1. amorphous phase of In-Ga-Zn-O with 10:1:1 cation stoichiometry, O atom (bonded to 2 In and 1 Ga; to 3 In and 1 Ga without the defect; 2.37 Å from the defect) at an O vacancy (charge +2; the missing O was bonded to 2 In and 1 Ga; nearest metals Ga at 2.1 Å, In at 2.4 Å, In at 2.4 Å, Zn at 2.9 Å and In at 3.5 Å): LAK on r²SCAN geometries (remark: such values missed their lab check; a learned potential made the glass) ¹⁷O quadrupole coupling C_Q (eQV_zz/h) 4.55 MHz
2. scission by aqueous HF2⁻ of the Sn–N bond in a Sn(OH)3-NHSn(OH)3 cluster modeling the oxidized surface of tin nitride, 3 further explicit waters, etchant at 1 mol/L, a path on which the metal first binds the new group: r²SCAN-D4/SMD//B3LYP-D4 (remark: this method missed its lab check; includes the metal's uptake of water; the metal may hold too few waters; forms with a further bridge, which can be much lower, were left out) ΔG(TS2, Sn–F formation + H transfer) vs. separated reactants at 25 °C -118.2 kJ mol⁻¹, Gibbs free energy of the second intermediate (bond intact, new non-water ligand on the metal) relative to the separated reactants at 25 °C -177.8 kJ mol⁻¹, G_rel of the 3rd TS (Sn-N bond-breaking step, T = 25 °C, zero at isolated reactants) -102.5 kJ mol⁻¹
3. non-crystalline Ga-Zn oxide of metal composition Ga:Zn = 1:1, defect-free, quenched sample 6: r²SCAN ΔSCF (remark: such values missed their lab check; a learned potential made the glass) change in mean [BE(O 1s) − BE(Ga 2p)] vs. crystalline β-Ga2O3 -0.06 eV, Δ(ΔBE) vs. crystalline ZnO (mean O 1s BE minus mean Zn 2p BE) -0.13 eV
4. fluorinated monoclinic HfO2(001), with 7.6 bridging F per nm², F atom (bonded to Si; one of 2 alike) of intact adsorbed SiF4, coverage 0.95 per nm²: r²SCAN on r²SCAN+rVV10 geometries (remark: one of several forms of this termination; the surface is metastable, as it has a lower form; at best metastable, as a reacted form is lower) Bader charge on F in the ground state -0.81 e, Bader charge on core-ionised F, counting the hole's positive charge 0.01 e, Bader electron gain ΔN of the adsorbate in response to core ionization (overestimates the transferred charge) 0.13, range (max − min) of F 1s shifts over like atoms in the initial-state approximation 0.15 eV